AgGdTe2 [No. 113] (temperature: 300, grain: 20) was studied in r2SCAN meta-GGA (remark: without scattering by spins), where its maximum directional lattice thermal conductivity at room temperature from the Boltzmann transport equation with r2SCAN equals 0.98 W/mK, its r2SCAN-BTE orientationally averaged lattice thermal conductivity at room temperature in the isotopically pure limit equals 0.98 W/mK, its phononic thermal conductivity κ_ph parallel to the crystallographic a axis at room temperature from the BTE at the r2SCAN level equals 0.98 W/mK, its component of the lattice thermal conductivity tensor along b at room temperature (DFT-r2SCAN, BTE) equals 0.98 W/mK and its lattice thermal conductivity κ_L in the c direction at room temperature from the phonon BTE with the r2SCAN functional equals 0.97 W/mK.